First-principles data

Calculations on Sc4C2F (R-3m) with HISS yield a density of states within about 0.2 eV of the Fermi level of 0.422 states/eV per atom. Calculations on a (10$\bar{1}$0)-oriented Zn$_{3}$Cd$_{2}$MgS$_{6}$ surface (P31m, #157) (17.6 Å thick film) with LAK yield a calculated smallest direct gap of 2.935 eV.